PET-OMAD-S (machine-learned potential) predicts that CsKS2 in P-62m has a Hill shear modulus of 9.26 GPa, a Hill Young's modulus E_H of 23.68 GPa, a C11 of 27.78 GPa, a C12 of 14.30 GPa, a C13 of 12.61 GPa and a C33 of 25.63 GPa.
MS-B86bl gives the (010) face of Y2Cu2O5 in No. 12 (7.8 Å slab) an ionization energy of 4.04 eV.
DFT-PBEsol gives NbW3Mo6 in No. 11 (remark: without LO-TO splitting) a highest Γ-point phonon frequency of 272 1/cm.
DFT-PBEsol predicts that F substituting for O (5-fold site) in RbLiCrO4 in P31c (12.5% F) has a theoretical largest energy gap near the Fermi level of 2.769 eV and a theoretical electronic gap between occupied and empty levels of 0.000 eV.
DFT-PBEsol gives the (010) face of PtAg3 in No. 12 (5.7 Å slab) an E_surf of 1.43 J/m2.
DFT-PBEsol gives VRh2Pt in Ama2 a mean density of states in a window of roughly ±0.4 eV centred on E_F of 0.808 states/eV per atom.
DFT-r2SCAN predicts that the (110) face of TaOsSb in No. 216 (8.7 Å slab) has an avg. NN distance r_NN of 2.584 Å, a distance between the top and bottom atomic planes of the slab of 7.056 Å and a shortest interatomic distance of 2.485 Å.
EAM (force field) gives ZrTiCoPd in No. 99 (remark: doubtful: it relaxed to a cell whose proportions differ from the given one's by over 8%) an incompressibility of 145 GPa.
PET-OMat-S (machine-learned potential) gives Li14Mn2O9 in No. 147 an atomic volume of 9.7 A^3/atom.
DFT (LDA) predicts that CsInVCl6 in P312 (remark: not the ground state) has a net spin moment of 0.33 μB/atom.
HISS+SOC predicts that the (100) face of CsGaH4 in No. 62 (9.9 Å slab) has a CBM depth below vacuum of 1.00 eV.
r2SCAN+SOC gives a scandium-on-tantalum substitution (site 1 of 2) in Hf3Ta2NbC6 in No. 156 (1 in every 6 substituted) a ΔE_sub of -0.68 eV.
DFT-PBEsol gives a thin (100)-oriented layer of RhCo2Pt (around 7 Å in thickness) a mean density of states in a window of roughly ±0.2 eV centred on E_F of 1.424 states/eV per atom, a spin polarization near E_F of -42.03 % and a largest local magnetic moment (spin contribution) of 1.949 Bohr magnetons.
PET-OMat-S (machine-learned potential) predicts that a neutral nickel monovacancy (next to 5 Au, 3 In and 3 Ni) in PdNi3Au3In3 in No. 156 (relative to the pure elements, supercell of 30 atoms) has a formation energy of 0.34 eV.
r2SCAN+D3(BJ) gives a two-dimensional crystal of VSnS2Se2 in No. 6 (2L) an avg. NN distance r_NN of 2.466 Å, a vertical height h between the lowest and highest atoms of 8.942 Å and an average interlayer spacing of 5.922 Å.
DFT-r2SCAN gives a neutral lithium monovacancy (site 3 of 3) in Li3CuCl4 in No. 160 (supercell size: 32 atoms) a total spin moment m_s of the cell of 1 Bohr magnetons and a largest local magnetic moment (spin contribution) of 0.209 Bohr magnetons.
r2SCAN+D3(BJ) predicts that the (100) surface of Ag4Cu in P4/nmm (11.4 Å film) has a theoretical bandgap energy of 0.00 eV.
DFT-r2SCAN predicts that the (010) surface of La3Au4Sn2 in C2/m (4.7 Å film) has a theoretical bandgap energy of 0.00 eV.
rVV10 gives BaRuP in No. 129 a mean density of states in a window of roughly ±0.4 eV centred on E_F of 0.620 states/eV per atom.
DFT-r2SCAN gives a neutral Cl vacancy in TlMnVCl6 in P312 (27-atom cell) a mean outward relaxation of the nearest neighbours around the defect of 0.396 Å and a largest displacement of a host atom of 0.463 Å.
DFT (LDA) gives the (100) face of MgZn5O6 in No. 12 (6.4 Å slab) (remark: doubtful: it includes the strain energy of another functional's geometry) an E_surf of 1.00 J/m2.
DFT-r2SCAN gives Sn substituting for Cu in chalcopyrite CuBSe2 in I-42d (1 in 8) a ΔE_sub of 3.67 eV.
r2SCAN+SOC predicts that a neutral Se vacancy (next to 3 Ni) in a sheet of IrNi3Se8 (36-atom cell) (remark: doubtful) has an electron work function of 5.41 eV.
DFT-HSE06 predicts that the (110) surface of MoRh2Zn in P4/mmm (5.9 Å film) has a mean density of states in a window of roughly ±0.2 eV centred on E_F of 0.408 states/eV per atom.
DFT-HSE06 gives Au4In4Te7Se in No. 8 a formation enthalpy of -0.37 eV atom⁻¹.
DFT-PBEsol gives a thin (001)-oriented layer of Ni3GeSi2 (~8 Å slab cut parallel to {101} of the tetragonal parent structure, with Pt occupying the outermost Ni sites) an electron work function of 5.05 eV.
DFT (LDA) gives the (010) face of VCr5 in No. 65 (18.0 Å slab) (remark: doubtful: it includes the strain energy of another functional's geometry) an E_surf of 3.81 J/m2.
EV93 gives a thin (100)-oriented layer of BaSr8Ca4 (thickness: approx. 7 Å, indexing: ordered cell) a mean density of states in a window of roughly ±0.2 eV centred on E_F of 1.343 states/eV per atom.
DFT-HSE06 predicts that a neutral interstitial hydrogen atom in TaW7 in No. 115 (supercell size: 32 atoms) has a mean density of states in a window of roughly ±0.4 eV centred on E_F of 0.352 states/eV per atom.
rVV10 predicts that a gold-on-arsenic substitution (6-fold site) in arsenic triselenide in No. 12 (1 in every 12 substituted) has a ΔE_sub of 0.64 eV.
DFT-PBEsol gives a palladium-on-rhodium substitution (next to 4 Mg and 4 Y) in MgY2Rh3 in No. 164 (1 in every 18 substituted) a ΔE_sub of -0.32 eV.
DFT-PBEsol gives the (100) face of NaLiZnO2 in No. 12 (21.1 Å slab) an ionization energy of 4.10 eV.